an extra P atom in amorphous Ta40W35Si25, relaxed from the largest voids, mean over sites by r²SCAN (remark: a learned potential made the glass) → Bader charge of P at the saddle point of the lowest-barrier hop -1.42 e, volume of the Bader basin of P at the easiest hop's saddle 17.0 Å3, magnetic moment of P at the saddle point of the lowest-barrier hop 0 μ_B, NN distance of P (saddle point, lowest-barrier hop) 2.33 angstrom
N1 Ti1 in No. 225, phosphorus trapped by the titanium vacancy, P in 3-fold N coordination by r²SCAN → net Bader charge of phosphorus 2.19 e, QTAIM atomic basin volume of P 6.9 Å3